{"formula": "Np2NSb(11-20)", "sg": "R-3m", "case": "film 10.0 angstroms in thickness", "xc": "PBEsol", "magnetic moment per atom [Bohr magnetons per atom]": 2.0}
{"formula": "SnSi2Ge3C2", "sg": "Pmm2", "xc": "vdW-DF3-opt1", "DOS within ~0.4 eV of EF [states/eV per atom]": 0.285}
{"formula": "Sr2Zn2GeSn", "sg": "P-6m2", "xc": "MACE-MPA-0 (machine-learned potential)", "polycrystalline shear modulus in the Voigt-Reuss-Hill approximation [GPa]": 26.35, "VRH Young's modulus [GPa]": 65.82, "c11 [GPa]": 99.69, "c12 [GPa]": 36.62, "c13 [GPa]": 29.47, "c33 [GPa]": 42.48}
{"formula": "Cu2In2S3Te", "sg": "C2", "xc": "LDA", "calculated highest occupied to lowest unoccupied eigenvalue gap [eV]": 0.126}
{"formula": "CuBiSeTe", "case": "nanosheet", "xc": "LDA", "calculated largest energy gap near the Fermi level [eV]": 0.251, "calculated highest occupied to lowest unoccupied eigenvalue gap [eV]": 0.251}
{"formula": "KFeCl4(001)", "sg": "P21/c", "case": "film 4.9 angstroms in thickness", "xc": "PBEsol", "magnetic moment per atom [Bohr magnetons per atom]": 0.8}
{"formula": "Y2ZrAs3", "sg": "I4/mmm", "xc": "PET-OMAD-S (machine-learned potential)", "atomic volume [A^3/atom]": 22}
{"formula": "Sc4FeBi(001)", "sg": "C2/c", "case": "film 10.3 angstroms in thickness", "xc": "HSE06", "workfunction [eV]": 3.2}
{"formula": "ScTiCo2(110)", "sg": "Fm-3m", "case": "film 8.5 angstroms in thickness", "xc": "MACE-MPA-0 (machine-learned potential)", "specific surface energy [J m-2]": 1.7}
{"formula": "Mg3Si2", "case": "film with its surfaces parallel to the (100) planes, ca. 8 Å thick", "xc": "PBEsol+D3(BJ)", "DOS within ~0.2 eV of EF [states/eV per atom]": 0.293}
{"formula": "Li2TlCl3", "case": "film with its surfaces parallel to the (010) planes, thickness t ≈ 8 Å (ordered-cell indices)", "xc": "PBEsol", "electron affinity (EA) [eV]": 2.9}
{"formula": "ZrPd6Au2(100)", "sg": "C2/m", "case": "film 16.8 angstroms in thickness", "xc": "r2SCAN", "specific surface energy [J m-2]": 1.6}
{"formula": "RhPd2In4", "sg": "I4/mmm", "case": "neutral In-on-Rh antisite defect, supercell size: 28 atoms", "xc": "HSE06", "DOS within ~0.4 eV of EF [states/eV per atom]": 0.324}
{"formula": "B2 MnPd", "sg": "Pm-3m", "case": "Sb replacing Mn, 1-in-16 replacement", "xc": "optPBE-vdW", "DOS within ~0.4 eV of EF [states/eV per atom]": 0.630, "degree of spin polarisation around EF [%]": -2.11, "net spin magnetization integrated over the cell [Bohr magnetons]": 3.484, "largest local magnetic moment (spin contribution) [Bohr magnetons]": 3.806}
{"formula": "Sr2Ga3Al", "sg": "P-6m2", "case": "neutral Sr-site vacancy, supercell size: 24 atoms", "xc": "r2SCAN", "mean outward displacement of first-shell atoms from the defect site [angstrom]": -0.009, "greatest distance moved by any host atom [angstrom]": 0.068}
{"formula": "TaTi2SnS8", "sg": "C2/m", "xc": "TM", "DOS within ~0.4 eV of EF [states/eV per atom]": 0.372}
{"formula": "AgIn2Te3I(010)", "sg": "Cm", "case": "film 8.9 angstroms in thickness", "xc": "r2SCAN", "ionization energy [eV]": 5.3}
{"formula": "Ta3AlC2 MAX phase", "case": "Hg replacing Al, with 25% mercury", "xc": "r2SCAN", "lattice parameter a [angstrom]": 3.100, "lattice parameter c [angstrom]": 19.32, "average nearest-neighbor distance at the 12-coordinate dopant site [angstrom]": 3.064, "relative change in mean atomic volume [%]": 1.477}
{"formula": "CaIn2Ga2(100)", "sg": "I4/mmm", "case": "film 6.8 angstroms in thickness", "xc": "HSE06", "calculated band gap [eV]": 0.0}
{"formula": "In2SeS", "sg": "P2/m", "case": "(100) surface, 9.3 Å film", "xc": "HSE06", "calculated band gap [eV]": 0.0}
{"formula": "Rb2CuCl2Br2(001)", "sg": "Cmce", "case": "film 3.6 angstroms in thickness", "xc": "PBEsol", "largest local magnetic moment (spin contribution) [Bohr magnetons]": 0.456}
{"formula": "Ba3CuIn", "sg": "C2/m", "case": "(010) surface, 8.6 Å film", "xc": "HSEsol", "workfunction [eV]": 2.2}
{"formula": "Rh2Al5", "sg": "P63/mmc", "case": "W replacing Rh (12-fold site), 1-in-8 replacement", "xc": "r2SCAN", "DOS within ~0.4 eV of EF [states/eV per atom]": 0.289}
{"formula": "Hf4Ir3Cu", "sg": "I4/mmm", "xc": "r2SCAN+SOC", "DOS within ~0.4 eV of EF [states/eV per atom]": 0.543}